## tetragonal InTa2Ti2 [I4/mmm]
DFT-r2SCAN results
magnetic moment per atom: 0.00 Bohr magnetons per atom

## tetragonal CdHf [P4/nmm]
r2SCAN+rVV10 results
formation energy: -0.11 eV atom⁻¹